Computed values

We ran r2SCAN meta-GGA on C<sub>3</sub>Nb<sub>2</sub>Zr<sub>2</sub> (R3m, No. 160) and found that its DOS near E<sub>F</sub> (about ±0.4 eV) is 0.466 states/eV per atom.
In experiments on bulk MgF2 (P42/mnm), the optical gap is 11.8 eV (single crystal). When the (1 1 0) face of rutile magnesium difluoride (P4<sub>2</sub>/mnm, No. 136) (film thickness 16.4 Å) is calculated with DFT-LDA, the computed minimum direct band gap is 5.840 eV.
When the (1 1 0) face of GaSc<sub>3</sub>Zn<sub>2</sub> (P4/mmm, No. 123) (film thickness 9.3 Å) is calculated with HSEsol, the computed VBM–CBM gap is 0.00 eV.
When the (001) surface of PdNi4S8 (F-43m) (14.2 Å film) is calculated with GGA-PBEsol, the surface energy σ is 0.43 J/m2.
We ran MS1 on a Si substitutional on In (site 1 of 3) in ordered Sc<sub>0.5</sub>In<sub>0.5</sub>N (Pm, No. 6) (1/6 substitution) (remark: doubtful: it includes the strain energy of another functional's geometry) and found that its substitutional energy is 0.31 eV.
We ran r2SCAN+D3(BJ) on an As substitutional on Se (site 2 of 4) in Ga<sub>5</sub>In<sub>3</sub>S<sub>4</sub>Se<sub>4</sub> (P3m1, No. 156) (1/12 substitution) and found that its cell parameter a is 3.749 Å, its cell parameter along the c axis is 32.41 Å, its mean dopant-site bond length (CN = 3) is 2.605 Å and its relative change in mean atomic volume is -0.420 %.
When a Co substitutional on Ir (site 2 of 2) in Ir<sub>3</sub>Ru (I4/mmm, No. 139) (1/24 substitution) is calculated with HSE06 hybrid DFT, the DOS near E<sub>F</sub> (about ±0.4 eV) is 0.631 states/eV per atom, the electron spin polarization in an energy window around E<sub>F</sub> is -1.89 %, the cell spin magnetic moment is 2.743 Bohr magnetons and the largest atomic spin magnetic moment is 2.364 Bohr magnetons.
We ran GGA-PBEsol on a Ti substitutional on Mn in AlFe<sub>2</sub>Mn (Fm-3m, No. 225) (1/8 substitution) (remark: not the ground state) and found that its substitutional energy is -1.30 eV.
We ran SevenNet-l3i5 (machine-learned potential) on a Bi substitutional on Te (site 3 of 3) in Pt<sub>2</sub>Se<sub>3</sub>Te<sub>3</sub>Ti (P3m1, No. 156) (1/12 substitution) (remark: doubtful: it includes the strain energy of another functional's geometry) and found that its substitutional energy is 0.00 eV.
We ran GGA-PBEsol on Cr substituting for Fe in FeCuGe4 (Fmmm) (1 in 4) and found that its DOS near E<sub>F</sub> (about ±0.4 eV) is 0.469 states/eV per atom.
When an I substitutional on Te (site 1 of 2) in BSe<sub>3</sub>Te<sub>4</sub>Y<sub>8</sub> (R-3m, No. 166) (1/8 substitution) is calculated with HSE12s, the DOS near E<sub>F</sub> (about ±0.4 eV) is 0.324 states/eV per atom.
When a C substitutional on P in CuPS (Pnma, No. 62) (1/8 substitution) is calculated with MS1 (remark: doubtful: it includes the strain energy of another functional's geometry), the substitutional energy is 2.38 eV.